Relaxed structures from a DFT study of atomic N adsorbed on Al/Co-terminated CoAl(110) precovered with 4.4 N per nm²

They can include metastable forms and reference structures, such as a clean host or a free molecule. Learned potentials proposed many of the starting structures, and made any amorphous part.

A slab (Al32Co32N5), relaxed in rev-vdW-DF2 with the first 32 atoms held:
69
Lattice="9.8332 0 0 -3.2777 9.2708 0 0 0 20" pbc="T T F"
Al 0 0 6
Co 2.458 0 6
Al 4.917 0 6
Co 7.375 0 6
Co -0.819 2.318 6
Al 1.639 2.318 6
Co 4.097 2.318 6
Al 6.555 2.318 6
Al -1.639 4.635 6
Co 0.819 4.635 6
Al 3.278 4.635 6
Co 5.736 4.635 6
Co -2.458 6.953 6
Al 0 6.953 6
Co 2.458 6.953 6
Al 4.917 6.953 6
Co 0.819 1.159 8.007
Al 3.278 1.159 8.007
Co 5.736 1.159 8.007
Al 8.194 1.159 8.007
Al 0 3.477 8.007
Co 2.458 3.477 8.007
Al 4.917 3.477 8.007
Co 7.375 3.477 8.007
Co -0.819 5.794 8.007
Al 1.639 5.794 8.007
Co 4.097 5.794 8.007
Al 6.555 5.794 8.007
Al -1.639 8.112 8.007
Co 0.819 8.112 8.007
Al 3.278 8.112 8.007
Co 5.736 8.112 8.007
Al 4.933 0.027 9.982
Co 7.373 0.022 9.976
Al 1.634 2.309 10.003
Co 4.075 2.33 10.044
Al 6.566 2.32 9.97
Co 5.737 4.636 9.982
Al 8.194 4.606 9.991
Al 3.274 4.653 10.009
Co -2.424 6.915 10.008
Al -0.017 6.967 10.021
Al 4.914 6.958 9.982
Al 6.554 9.229 9.966
Co 2.482 0.009 10.093
Co -0.799 2.304 10.051
Co 0.82 4.645 10.129
Co 2.419 6.962 10.055
Co 5.76 8.069 11.898
Co 0.728 0.921 11.985
Co 5.793 1.185 12.01
Co 7.37 3.446 12.024
Al 5.005 3.486 12.021
Co 4.1 5.796 12.032
Al 3.413 8.11 12.046
Al 8.194 1.072 12.121
Al 3.136 1.336 12.129
Al 0.154 3.287 12.12
Al 6.455 5.818 12.063
Al 1.424 6.019 12.131
Co 2.652 3.805 12.245
Co -1.031 5.496 12.179
Al -1.677 8.01 12.15
Co 1.032 8.442 12.156
N -0.105 7.043 12.603
N 1.659 2.325 12.717
N 4.559 0.635 13.124
N -1.226 4.019 13.132
N 2.82 5.328 13.137

A slab (Al32Co32N5), relaxed in rev-vdW-DF2 with the first 32 atoms held:
69
Lattice="9.8332 0 0 -3.2777 9.2708 0 0 0 20" pbc="T T F"
Al 0 0 6
Co 2.458 0 6
Al 4.917 0 6
Co 7.375 0 6
Co -0.819 2.318 6
Al 1.639 2.318 6
Co 4.097 2.318 6
Al 6.555 2.318 6
Al -1.639 4.635 6
Co 0.819 4.635 6
Al 3.278 4.635 6
Co 5.736 4.635 6
Co -2.458 6.953 6
Al 0 6.953 6
Co 2.458 6.953 6
Al 4.917 6.953 6
Co 0.819 1.159 8.007
Al 3.278 1.159 8.007
Co 5.736 1.159 8.007
Al 8.194 1.159 8.007
Al 0 3.477 8.007
Co 2.458 3.477 8.007
Al 4.917 3.477 8.007
Co 7.375 3.477 8.007
Co -0.819 5.794 8.007
Al 1.639 5.794 8.007
Co 4.097 5.794 8.007
Al 6.555 5.794 8.007
Al -1.639 8.112 8.007
Co 0.819 8.112 8.007
Al 3.278 8.112 8.007
Co 5.736 8.112 8.007
Al 0.011 0.002 9.97
Co 7.352 0.012 10.044
Co -0.819 2.319 9.982
Al 1.638 2.288 9.991
Al 6.552 2.335 10.009
Al -1.642 4.641 9.982
Co 0.854 4.598 10.008
Al 3.261 4.649 10.022
Al -0.002 6.911 9.966
Co -2.461 6.975 9.976
Al 4.933 6.98 9.982
Al 1.634 9.262 10.003
Co 4.097 2.327 10.129
Co 5.697 4.644 10.055
Co 2.482 6.962 10.093
Co -0.799 9.257 10.051
Co -0.796 5.752 11.898
Co 0.815 1.128 12.024
Al 8.283 1.168 12.022
Co 7.378 3.478 12.032
Al 6.691 5.793 12.046
Co 0.728 7.874 11.985
Co 5.793 8.138 12.01
Al 3.432 0.969 12.12
Al -0.101 3.5 12.063
Al 4.702 3.701 12.131
Al -1.639 8.025 12.121
Al 3.136 8.289 12.129
Co 5.93 1.487 12.245
Co 2.247 3.178 12.179
Al 1.601 5.692 12.15
Co 4.31 6.124 12.156
N 3.173 4.726 12.603
N 4.937 0.007 12.717
N 2.052 1.701 13.132
N 6.098 3.01 13.137
N 4.559 7.588 13.124

A slab (Al32Co32N5), relaxed in rev-vdW-DF2 with the first 32 atoms held:
69
Lattice="9.8332 0 0 -3.2777 9.2708 0 0 0 20" pbc="T T F"
Al 0 0 6
Co 2.458 0 6
Al 4.917 0 6
Co 7.375 0 6
Co -0.819 2.318 6
Al 1.639 2.318 6
Co 4.097 2.318 6
Al 6.555 2.318 6
Al -1.639 4.635 6
Co 0.819 4.635 6
Al 3.278 4.635 6
Co 5.736 4.635 6
Co -2.458 6.953 6
Al 0 6.953 6
Co 2.458 6.953 6
Al 4.917 6.953 6
Co 0.819 1.159 8.007
Al 3.278 1.159 8.007
Co 5.736 1.159 8.007
Al 8.194 1.159 8.007
Al 0 3.477 8.007
Co 2.458 3.477 8.007
Al 4.917 3.477 8.007
Co 7.375 3.477 8.007
Co -0.819 5.794 8.007
Al 1.639 5.794 8.007
Co 4.097 5.794 8.007
Al 6.555 5.794 8.007
Al -1.639 8.112 8.007
Co 0.819 8.112 8.007
Al 3.278 8.112 8.007
Co 5.736 8.112 8.007
Al 4.921 0.026 9.994
Co 7.374 0 9.98
Al 1.643 2.319 9.995
Al 6.547 2.328 9.985
Co 9.026 2.28 10.002
Co 5.764 4.641 10.009
Al 8.199 4.607 9.999
Al 3.289 4.667 9.955
Al 0.015 6.929 10.009
Co 2.418 6.987 10.005
Al 4.915 6.953 9.987
Al -3.265 9.248 10.013
Co 4.078 2.325 10.051
Co 0.816 4.633 10.068
Co -2.432 6.927 10.078
Co -0.812 9.254 10.125
Co 4.026 5.808 11.883
Al 8.117 1.134 12.041
Co 5.748 1.185 12.027
Al 0.077 3.3 12.031
Co 7.438 3.402 12.02
Co 2.545 3.703 11.988
Al 3.365 8.075 12.046
Co 5.707 8.145 12.012
Al 3.103 1.345 12.123
Al 4.94 3.546 12.092
Al -1.378 7.882 12.109
Co -0.935 5.41 12.207
Al 1.659 5.879 12.162
Al 6.319 5.885 12.182
Co 1.029 8.414 12.188
Co 0.629 0.81 12.294
N 1.573 2.326 12.686
N 0.129 6.859 12.663
N 4.499 0.639 13.129
N 7.504 4.784 13.097
N -2.801 8.493 13.108

A slab (Al32Co32N5), relaxed in rev-vdW-DF2 with the first 32 atoms held:
69
Lattice="9.8332 0 0 -3.2777 9.2708 0 0 0 20" pbc="T T F"
Al 0 0 6
Co 2.458 0 6
Al 4.917 0 6
Co 7.375 0 6
Co -0.819 2.318 6
Al 1.639 2.318 6
Co 4.097 2.318 6
Al 6.555 2.318 6
Al -1.639 4.635 6
Co 0.819 4.635 6
Al 3.278 4.635 6
Co 5.736 4.635 6
Co -2.458 6.953 6
Al 0 6.953 6
Co 2.458 6.953 6
Al 4.917 6.953 6
Co 0.819 1.159 8.007
Al 3.278 1.159 8.007
Co 5.736 1.159 8.007
Al 8.194 1.159 8.007
Al 0 3.477 8.007
Co 2.458 3.477 8.007
Al 4.917 3.477 8.007
Co 7.375 3.477 8.007
Co -0.819 5.794 8.007
Al 1.639 5.794 8.007
Co 4.097 5.794 8.007
Al 6.555 5.794 8.007
Al -1.639 8.112 8.007
Co 0.819 8.112 8.007
Al 3.278 8.112 8.007
Co 5.736 8.112 8.007
Al 3.28 4.634 9.945
Al -3.26 9.258 9.949
Al 4.939 0.01 10.001
Co 7.398 0.005 10.003
Al 1.639 2.316 9.994
Co 4.089 2.308 10.029
Al 6.555 2.318 9.991
Co 9.016 2.295 10.003
Co 5.742 4.647 10.029
Al 8.192 4.611 10.001
Al 0.006 6.949 10.041
Al 4.918 6.954 9.994
Co 0.812 4.649 10.06
Co -2.444 6.931 10.077
Co 2.443 6.956 10.06
Co -0.794 9.264 10.077
Co 0.784 0.931 12.005
Co 5.838 1.141 12.04
Al 0.065 3.33 12.027
Co 7.426 3.386 12.04
Al 4.937 3.462 12.038
Co 2.506 3.706 12.002
Co 3.898 5.672 12.002
Al 3.437 8.1 12.028
Co 5.938 8.221 12.005
Al 8.232 1.133 12.104
Al 3.155 1.322 12.093
Al 6.36 5.857 12.095
Al -1.508 8.019 12.124
Co -0.978 5.426 12.222
Al 1.525 5.875 12.166
Co 1.113 8.384 12.222
N 0.009 6.947 12.627
N 1.616 2.338 12.671
N 4.889 6.968 12.673
N 4.542 0.646 13.12
N 7.46 4.773 13.12

A slab (Al32Co32N5), relaxed in rev-vdW-DF2 with the first 32 atoms held:
69
Lattice="9.8332 0 0 -3.2777 9.2708 0 0 0 20" pbc="T T F"
Al 0 0 6
Co 2.458 0 6
Al 4.917 0 6
Co 7.375 0 6
Co -0.819 2.318 6
Al 1.639 2.318 6
Co 4.097 2.318 6
Al 6.555 2.318 6
Al -1.639 4.635 6
Co 0.819 4.635 6
Al 3.278 4.635 6
Co 5.736 4.635 6
Co -2.458 6.953 6
Al 0 6.953 6
Co 2.458 6.953 6
Al 4.917 6.953 6
Co 0.819 1.159 8.007
Al 3.278 1.159 8.007
Co 5.736 1.159 8.007
Al 8.194 1.159 8.007
Al 0 3.477 8.007
Co 2.458 3.477 8.007
Al 4.917 3.477 8.007
Co 7.375 3.477 8.007
Co -0.819 5.794 8.007
Al 1.639 5.794 8.007
Co 4.097 5.794 8.007
Al 6.555 5.794 8.007
Al -1.639 8.112 8.007
Co 0.819 8.112 8.007
Al 3.278 8.112 8.007
Co 5.736 8.112 8.007
Al 6.55 2.322 9.943
Al 0.006 6.949 9.943
Al 0 0 9.995
Co 2.472 0.011 10.036
Al 4.917 0 9.981
Al 1.621 2.308 10.007
Co 8.996 2.31 10
Al -1.639 4.635 9.997
Al 3.278 4.636 10.039
Co -2.441 6.96 10
Al 4.934 6.963 10.006
Co 4.083 9.26 10.036
Co 4.074 2.319 10.079
Co 0.839 4.635 10.058
Co 5.717 4.636 10.059
Co 2.481 6.951 10.078
Co 0.734 1.178 12.042
Co 5.768 1.361 11.964
Co 7.173 3.346 12.03
Al -0.159 3.488 12.024
Al 6.716 5.782 12.024
Co -0.617 5.924 12.029
Co 0.789 7.909 11.965
Co 5.823 8.092 12.044
Al 3.411 0.998 12.119
Al 8.18 1.151 12.069
Al 4.799 3.558 12.138
Al 1.757 5.711 12.137
Al -1.623 8.12 12.069
Al 3.147 8.271 12.118
Co 4.382 6.069 12.248
Co 2.174 3.199 12.252
N -1.638 4.635 12.633
N 3.278 4.634 12.622
N 4.918 -0.001 12.77
N 2.014 1.669 13.139
N 4.542 7.597 13.138

A slab (Al32Co32N4), relaxed in rev-vdW-DF2 with the first 32 atoms held:
68
Lattice="9.8332 0 0 -3.2777 9.2708 0 0 0 20" pbc="T T F"
Al 0 0 6
Co 2.458 0 6
Al 4.917 0 6
Co 7.375 0 6
Co -0.819 2.318 6
Al 1.639 2.318 6
Co 4.097 2.318 6
Al 6.555 2.318 6
Al -1.639 4.635 6
Co 0.819 4.635 6
Al 3.278 4.635 6
Co 5.736 4.635 6
Co -2.458 6.953 6
Al 0 6.953 6
Co 2.458 6.953 6
Al 4.917 6.953 6
Co 0.819 1.159 8.007
Al 3.278 1.159 8.007
Co 5.736 1.159 8.007
Al 8.194 1.159 8.007
Al 0 3.477 8.007
Co 2.458 3.477 8.007
Al 4.917 3.477 8.007
Co 7.375 3.477 8.007
Co -0.819 5.794 8.007
Al 1.639 5.794 8.007
Co 4.097 5.794 8.007
Al 6.555 5.794 8.007
Al -1.639 8.112 8.007
Co 0.819 8.112 8.007
Al 3.278 8.112 8.007
Co 5.736 8.112 8.007
Al 4.951 0.021 9.979
Co 7.393 0.02 9.991
Co -0.815 2.321 10.029
Al 1.635 2.315 10.01
Co 4.079 2.309 10.027
Al 6.565 2.32 9.975
Al 3.264 4.643 9.975
Co 5.717 4.633 9.99
Al 8.177 4.614 9.988
Co -2.435 6.924 10.032
Al -0.021 6.969 10.03
Al 4.912 6.956 9.999
Al -3.261 9.245 9.956
Co 2.509 0.003 10.062
Co 0.793 4.65 10.102
Co 2.424 6.952 10.065
Co 0.779 1.014 11.885
Co 5.789 8.117 11.911
Co 5.829 1.167 12.003
Al 4.964 3.434 12.028
Co 7.334 3.489 12.009
Co 2.551 3.635 12.043
Al 3.442 8.099 12.05
Co 4.005 5.714 12.054
Al 6.397 5.83 12.073
Al 1.424 5.988 12.126
Co 1.061 8.436 12.138
Al 8.241 1.123 12.161
Al 0.192 3.24 12.193
Co -1.066 5.531 12.161
Al -1.654 8.083 12.186
Al 3.042 1.335 12.253
N -0.09 7.047 12.579
N 4.567 0.649 13.09
N -1.235 4.035 13.091
N 2.702 5.054 13.083
